- PdAgAuSe (Amm2), 1 + 1 superlattice: r2SCAN mean Au–neighbor distance (13 nearest neighbors) 3.109 angstrom